F-covered α-cristobalite SiO2(101), 4.9 F per nm², ligand transfer F* + AlCl3 → Cl* + AlFCl2, which hands Cl to a top Si atom (originally bonded to 3 O and 1 F), lateral cell area of 1.63 nm² by HSE06-D3(BJ)//r2SCAN+rVV10 (remark: r2SCAN+rVV10 missed its lab check on barriers; a higher saddle may lie on the way) -> energy barrier from the adsorbed state 0.89 eV, transition-state energy relative to the separated reactants 0.16 eV, reverse activation barrier relative to the adsorbed products 0.70 eV, overall activation barrier including product desorption (maximum energy increase from any state to a subsequent one) 1.00 eV
absorbed moisture (a single H2O, molecular or as two -OH groups) in amorphous indium-gallium-zinc oxide with a metal atom ratio of 1:1:4, at a site beside a void where it rests at charge 0 as two hydroxyls, with O bonded to Zn at 2.06 Å, Zn at 2.14 Å, In at 2.20 Å, and O bonded to Zn at 2.06 Å, In at 2.20 Å, Fermi level at the conduction band minimum, against water vapour by hybrid DFT (HSE06) (remark: a learned potential made the glass; not checked against measurements, and a related check on crystals missed; without dispersion; one site in one model) -> E_form, charge state 0 -1.12 eV